Ir2Cu3Al5 [C2/m, no. 12], neutral native iridium interstitial, 30-atom supercell, referenced to the pure elements; PBEsol; defect formation energy: -0.6 eV
Sc2InN [R-3m], neutral In interstitial, 28-atom cell, from the pure elements; PBEsol; defect formation energy: 3.0 eV
ZrMoZn4 [F-43m, no. 216], neutral zirconium on the zinc site, 24-atom supercell, referenced to the pure elements; HSE06 (remark: doubtful: it includes the strain energy of another functional's geometry); defect formation energy: 1.4 eV
Ga3Al3PAs5 [Pm], neutral As vacancy (site 5 of 5), 24-atom cell, from the pure elements; PET-OMAD-S (machine-learned potential); defect formation energy: 3.1 eV